Simulation summary

DFT (PBEsol) run on orthorhombic KRbFBr in Pmmm finished: volume per atom = 26.5 Å3/atom
r2SCAN meta-GGA run on monoclinic Zr5Nb3 in Pm, at the lattice parameters of Ti5Nb3 finished: electronic density of states near the Fermi level (within about 0.2 eV) = 0.958 states/eV per atom
rev-vdW-DF2 run on hexagonal WNbP2Cl2 in P-6m2 finished: calculated density = 6.351 g/cm^3, mean nearest-neighbour (NN) spacing = 2.565 angstrom, lattice parameter a = 3.018 angstrom, lattice constant c = 13.57 angstrom, average Nb-site bond length (6 nearest neighbors) = 2.593 angstrom
DFT (PBE) run on hexagonal TiCu in P63/mmc finished: calculated density = 5.620 g/cm^3, mean nearest-neighbour (NN) spacing = 2.479 angstrom, lattice parameter a = 4.015 angstrom, lattice constant c = 4.715 angstrom, average Ti-site bond length (6 nearest neighbors) = 2.601 angstrom [experimental value: TiCu (amorphous): density 6.25 g/cm³]